With DFT (r2SCAN), we obtain for BaO3Se (No. 11) (remark: without LO-TO splitting) a maximum zone-center phonon frequency (no LO-TO splitting) of 805 cm⁻¹.

Calculations on B2Ga5InSb8 (No. 160) with r2SCAN+D3(BJ)-ATM+SOC yield a computed VBM–CBM gap of 0.00 eV.

With DFT (r2SCAN), we obtain for AuGaSe2 (No. 122) a volume of 24.5 Å^3/atom.

With HISS, we obtain for ZrIr2In (I4/mmm) a computed VBM–CBM gap of 0.00 eV.

With HSE06+BSE, we obtain for O4TaY (No. 119) a binding energy of the first direct exciton of 0.610 eV, an EX (lowest bright state) of 3.981 eV and a n_BSE(589 nm) of 2.198.

With PET-MAD-S 1.6 (machine-learned potential), we obtain for As4CaSr7 (No. 160) an arithmetic mean of the Voigt and Reuss shear moduli of 16.07 GPa, an E_VRH of 39.34 GPa, an elastic constant C11 of 50.72 GPa, an elastic constant C12 of 17.58 GPa, an elastic constant C13 of 7.75 GPa and an elastic constant C33 of 47.35 GPa.

Calculations on Ge3Pb3Si2 (No. 25) with PET-OMat-S (machine-learned potential) (remark: without LO-TO splitting) yield a maximum zone-center phonon frequency (no LO-TO splitting) of 333 cm⁻¹.

Calculations on C2N2Ti3V (No. 99) with optB86b-vdW yield a ΔEf of -1.35 eV atom⁻¹.

With BLYP, we obtain for ZrCo2As2 (I4/mmm) a D(E) averaged from about 0.2 eV below to about 0.2 eV above EF of 0.643 states/eV per atom, an electron spin polarization in an energy window around EF of -6.65 % and a largest local spin magnetic moment μ_spin of 0.624 Bohr magnetons.

With hybrid DFT (HSE06), we obtain for CuAl2-type CuIn2 (+1.5% shear deformation between [001] and [100]) a D(E) averaged from about 0.2 eV below to about 0.2 eV above EF of 0.274 states/eV per atom, an energy relative to the unstrained structure of 0.714 meV atom⁻¹ and a stress in shear of 0.544 GPa.

Calculations on LiPdRhZn (No. 216) with optB88-vdW yield a ΔEf of -0.40 eV atom⁻¹.

Calculations on AgHg2InS4 (No. 121) with SOGGA yield an arithmetic mean of the Voigt and Reuss shear moduli of 15.40 GPa, an E_VRH of 42.74 GPa, an elastic constant C11 of 74.98 GPa, an elastic constant C12 of 58.29 GPa, an elastic constant C13 of 57.86 GPa and an elastic constant C33 of 74.28 GPa.

Calculations on F4H2Hg (No. 12) (at 1.5 GPa) with GW (G₀W₀@HSE06) yield a computed Eg (direct) of 6.516 eV.

With hybrid DFT (HSE06), we obtain for ClF2Li (No. 12) a computed VBM–CBM gap of 3.72 eV.

Calculations on KLuSe2 (No. 164) with DFT-PBEsol yield a computed VBM–CBM gap of 1.84 eV.

Calculations on Co3Ni (No. 221) with PET-OMat-S (machine-learned potential) yield a ΔEf of 0.00 eV atom⁻¹.

With DFT (r2SCAN), we obtain for Pd2CuSn (I4/mmm) (-4.5% biaxial strain in the (010) plane) a lattice parameter a of 4.155 Å, a cell parameter along the c axis of 7.071 Å, a ρ_calc of 10.83 g/cm^3, an average distance from each atom to its closest neighbor of 2.728 Å, a minimum first-shell distance around Pd of 2.728 Å and a maximum distance from Pd to its first-shell neighbors of 3.117 Å. As measured, unstrained Pd2CuSn (cabriite, Pmmm) has a density of 10.73 g/cm³ (X-ray density).

With HISS+SOC, we obtain for C3NbTaV (No. 44) a D(E) averaged from about 0.2 eV below to about 0.2 eV above EF of 0.337 states/eV per atom.

With PET-MAD-S 1.6 (machine-learned potential), we obtain for Ca2CsP2Rb (No. 99) a bulk elastic modulus of 24 GPa.

Calculations on VCo3Te4 (P-43m) with rSCAN yield a ΔEf of -0.01 eV atom⁻¹.

Calculations on BiO3Sc (No. 9) ((001) in-plane biaxial strain of -3%) with DFT-PBEsol yield a lowest zone-center optical phonon frequency (negative if imaginary) of 10.78 cm⁻¹.

With DFT (r2SCAN), we obtain for Sc5GaN6 (P2/m) a harmonic average of the effective mass of holes over crystal directions of 0.410 m_e.

With HISS, we obtain for BaCoIrCu (Cm) (remark: doubtful) a formation energy referenced to the R3m phases of BaIr2Cu and BaCo2Cu of -55.20 meV atom⁻¹.

Calculations on CuPt (No. 63) with DFT-PBEsol yield a D(E) averaged from about 0.2 eV below to about 0.2 eV above EF of 0.830 states/eV per atom, a mean Fermi velocity ⟨vF⟩ of 3.417 10⁵ m/s, a direction-averaged Drude plasma frequency of 5.684 eV and an orientation-averaged ρλ product of 8.168 10⁻¹⁶ Ω m².